Simulation summary

| Formula | Symmetry | Case | Functional | Remark | Maximum zone-center phonon frequency (no LO-TO splitting) [cm-1] |
|---|---|---|---|---|---|
| ordered Mg₀.₄Zn₀.₆Se | I-4m2 | - | DFT-PBEsol | without LO-TO splitting | 342 |
| AlGa₂PAs₂ | I-4m2 | - | DFT-r2SCAN | without LO-TO splitting | 395 |
| LiScAlBiO₆ | R3 | uniaxial [1-100] strain of +3%, laterally clamped | DFT-PBEsol | without LO-TO splitting | 651 |
| Ga3N2As | P3m1 | - | PET-MAD-S 1.6 (machine-learned potential) | without LO-TO splitting | 671 |
| K2PtP2 | Cmcm | - | DFT-r2SCAN | without LO-TO splitting | 505 |
| Ca₂IrCuN₂ | Pmmm | - | PET-OMat-S (machine-learned potential) | without LO-TO splitting | 927 |
| Fr₄Na₄Te₃Se | I4mm | uniaxial [110] strain of +3%, laterally clamped | PET-MAD-S 1.6 (machine-learned potential) | without LO-TO splitting | 181 |
| In₄As₃Bi | Amm2 | - | GFN1-xTB (tight binding) | without LO-TO splitting | 208 |
| Cd₂In₂O₅ | R3m | - | MACE-MPA-0 (machine-learned potential) | without LO-TO splitting | 545 |
| YSc6GaN8 | Cmmm | - | PET-MAD-S 1.6 (machine-learned potential) | without LO-TO splitting | 640 |
| NaLi₂As | R3m | - | DFT-HSE06 | without LO-TO splitting | 449 |
| SrCaZr₂N₄ | P4mm | - | DFT-HSE06 | without LO-TO splitting | 761 |